Simulation summary

compound; system; method; remark; E_removal (easiest site found, any ligands from the surface) [eV]
F-substituted OH/Si(111) (one OH atop each outermost Si, 5.2 OH per nm² replaced); removal of one surface atom as SiF4(g), 1.15 nm² cell; RPBE//r²SCAN+rVV10; "not checked against measurements; an upper bound"; 4.07